Computed values

r²SCAN gives Zn(ClO2)2 in C2 a cell volume per atom of 14.3 A^3/atom.